Calculated properties

Task: estimate the r2SCAN+U result for Ni₅HfO₄(BO₃)₂ (space group Pnma, #62).
Answer: electrons per atom (filled shells, O 2p) 5.1 and band centre from the valence band top (filled shells, O 2p) -3.63 eV

Q: What does r2SCAN+rVV10 give for K₃ErCl₆ (space group P2₁/c, #14)?
A: The electrons per atom (filled shells, K 3p) is 6.0, the band centre from the valence band top (filled shells, K 3p) is -11.12 eV, the electrons per atom (filled shells, Er 5d) is 1.7, the electrons per atom (filled shells, Cl 3p) is 5.6 and the band centre from the valence band top (filled shells, Cl 3p) is -1.01 eV.